Computed values

amorphous InGaZnO4, O atom (neighbours Ga at 1.91 Å (which has 5 O), In at 2.16 Å (4 O), In at 2.20 Å (5 O); 4.4 Å from the defect) at an O vacancy holding one H (charge 0; as H on metal; the missing O was bonded to 1 In, 1 Ga and 1 Zn; nearest metals Ga at 1.8 Å, Zn at 2.1 Å, In at 2.5 Å, Zn at 2.7 Å and Zn at 3.2 Å) by HSE06 on r²SCAN geometries (remark: not checked against measurements; a learned potential made the glass; it may ionize in a larger cell; this form is never the stable one in HSE06) => Fermi contact coupling A_iso of ¹⁷O -56.2 MHz, principal ¹⁷O hyperfine coupling constant of smallest magnitude -42.2 MHz, intermediate-magnitude ¹⁷O A-tensor principal component -42.6 MHz, largest-magnitude principal value of the ¹⁷O hyperfine tensor -83.8 MHz